- Ni2H (#164): PBEsol+Gutzwiller quasiparticle mass renormalisation m*/m_DFT within the Gutzwiller approximation (GA) 1.19, γ per f.u. (Gutzwiller) 7.8 mJ/(mol K²), RMS local magnetic moment along one axis on the most magnetic site (Gutzwiller approximation) 0.97 μ_B
- Ti2OF5 (#139): PBEsol+Gutzwiller quasiparticle mass renormalisation m*/m_DFT within the Gutzwiller approximation (GA) 1.20, γ per f.u. (Gutzwiller) 9.7 mJ/(mol K²), RMS local magnetic moment along one axis on the most magnetic site (Gutzwiller approximation) 1.16 μ_B